| formula | system | functional | remark | segregation energy from a substitutional site in bulk NiSi2 (negative if bound) [eV] |
|---|---|---|---|---|
| C occupying a Si site at the coincidence-site-lattice Σ5 (210)[001] symmetric tilt boundary in fluorite NiSi2 | substituting for Si 0.7 Å from the boundary plane, one solute atom per 1.30 nm² | DFT-r2SCAN | not checked against measurements; the solute relaxes over 1 Å off that site | -1.60 |